Mo(110)-(2×1) with 0.5 ML of O in threefold hollow sites, surface Mo atom (bonded to O, H and 10 Mo; 1.2 Å below the adsorbate-free surface's top heavy atom) beside reacted Ta(NMe2)5 (split into C8H24N4Ta (on Mo and O) and C2H6N (on Mo)), adsorbate coverage of 0.89 per nm² by r2SCAN ΔSCF on r2SCAN+rVV10 geometries (remark: its lab check passed, but had no case like this; other products may be lower) -> Mo 3d5/2 BE (vs. E_F, one-point calibration to experiment) 227.90 eV, Mo 3d5/2 binding energy shift relative to the substrate peak 0.00 eV, ΔBE_initial(Mo 3d5/2) vs. substrate peak 0.13 eV, final-state relaxation term in BE(Mo 3d5/2) − BE(substrate Mo 3d5/2) -0.13 eV